Compound & Symmetry & System & Theory & Mean nearest-neighbor separation [Å] & Distance between the top and bottom atomic planes of the slab [Å] & Shortest interatomic distance [Å] \\
\hline
WGeAs(010) & C2/m & 4.9 Å thick layer & r²SCAN & 2.516 & 3.694 & 2.377 \\